1. AgCuHgGeSe4 (I-4), temperature: 300: hybrid DFT (HSE06) lattice thermal conductivity along the c axis at 300 K (BTE, HSE06) 0.81 W/m-K
2. BaLi2SiTe4 (I-42m, No. 121), temperature: 300, mass of: Li, mass: 63.5: Boltzmann equation in r2SCAN, with Li's mass set to 63.5 r2SCAN Boltzmann-transport lattice thermal conductivity κ_lat at 300 K, averaged over x, y and z, with the mass of one element artificially changed 1.10 W/m-K, lattice thermal conductivity along the most conductive direction at 300 K (BTE, r2SCAN, atomic mass of one element changed) 1.23 W/m-K, κ_lat along the lowest-conductivity axis (T = 300 K, BTE, r²SCAN, mass of one atomic species changed) 0.85 W/m-K, lattice thermal conductivity anisotropy κ_max/κ_min at 300 K with one element's mass changed (BTE, r2SCAN) 1.46, orientationally averaged lattice thermal conductivity κ_l at 300 K with monoisotopic elements and mass substitution on one species (Peierls–Boltzmann equation, r2SCAN) 1.13 W/m-K, mean fractional linewidth ⟨Γ/ω⟩ at T = 300 K from the phonon BTE (r2SCAN, one element assigned a different mass) 2.26 %
3. ordered CdTe0.2S0.8 (I-4, No. 82), temperature: 600, bands: hse06, carriers: electrons, doping: 19: AMSET without the carriers' screening of phonons (r2SCAN's bands fitted to HSE06's, with spin-orbit coupling) n-type Seebeck coefficient S (10¹⁹ cm⁻³, 600 K, AMSET) -165 μV K⁻¹, AMSET power factor at 600 K and optimal electron doping 3.6 μW/(cm K²), maximum n-type power factor along the best axis at 600 K (AMSET) 3.6 μW/(cm K²), AMSET peak σS² along the most favourable axis divided by σS² along the least favourable axis at equal n-type doping and 600 K 1.0, maximum figure of merit zT under electron doping at 600 K using an assumed lattice thermal conductivity 0.18
4. Ba2MnS3 (Pnma, No. 62), temperature: 300: Boltzmann equation in PBEsol (remark: without scattering by spins) average lattice thermal conductivity at 300 K from the Boltzmann transport equation (PBEsol) 2.16 W/m-K, phonon thermal conductivity κ_ph in the direction where it is lowest, from the Boltzmann equation with the PBEsol functional at 300 K 1.67 W/m-K, lattice thermal conductivity anisotropy κ_max/κ_min at 300 K (PBEsol, BTE) 1.78
5. AgCaSb (Pnma, No. 62): DFT (r2SCAN) 1/α at 30.4 nm (TDDFT) 16.7 nm, 1/α at 58.4 nm (TDDFT) 33.8 nm, TDDFT reflectance at 30.4 nm 0.75 %, TDDFT reflectance at 58.4 nm 0.80 %
6. Ca2Cu3O5 (Cmmm, No. 65): r2SCAN+U theoretical smallest direct band-gap energy E_g,dir 1.77 eV
7. In3Sr2Zn (Cm, No. 8): DFT (r2SCAN) mean atomic volume 28.1 Å^3/atom
8. F5Mn3O (C2/m, No. 12): hybrid DFT (HSE06) theoretical smallest direct band-gap energy E_g,dir 2.73 eV
9. AgCdAlTe3 (Cm): DFT (r2SCAN) mean atomic volume 32.2 Å^3/atom
10. CaLiP (Pnma, No. 62): r2SCAN+U D_calc 2.27 g/cm^3, E_compound − E_competing phases -80 meV per atom
11. Bi3LaTe6 (P21/m, No. 11): strained cells' levels (r2SCAN, without spin-orbit coupling) conduction-band deformation potential 1.1 eV
12. Ni3RhTb4 (Pmm2, No. 25): DFT (r2SCAN) E_form -0.53 eV atom⁻¹
13. Au3Rb2Sb4 (C2/m, No. 12): DFT (r2SCAN) magnetic moment 0.00 μB per atom
14. CaTe4Tm2 (P2/m, No. 10): DFT (r2SCAN) lattice thermal conductivity along the a axis at 300 K from the Boltzmann transport equation with r2SCAN 2.94 W/m-K, lattice thermal cond. κ_latt ∥ b (T = 300 K, r2SCAN, Boltzmann eq.) 3.66 W/m-K, κ_L,c(300 K) from DFT (r2SCAN) + phonon BTE 2.02 W/m-K, phonon mean free path at 50% cumulative lattice thermal conductivity at 300 K (BTE, r2SCAN) 26.0 nm, direction-averaged phonon thermal conductivity of the isotopically pure crystal at 300 K from the Boltzmann transport equation with r2SCAN 2.81 W/m-K, four-phonon contribution to the total scattering rate of heat-carrying phonons at 300 K (BTE, r2SCAN) 7.8 %
15. perovskite BaZrS3 (Pnma), (010) surface: r2SCAN+rVV10 (remark: may be polar) surface energy per unit area 0.75 J m-2
16. Hf3NbC2N2 (R-3m): DFT (r2SCAN) relative spread of the superconducting gap Δ_k across the Fermi surface in r2SCAN 50 %, clean-limit coherence length 76 nm, clean-limit London penetration depth (r2SCAN) 41 nm, λ_ep⟨(ħω)²⟩ with the r²SCAN functional 1203 meV², logarithmic moment ω_log of the Eliashberg spectral function at the r2SCAN level 27.1 meV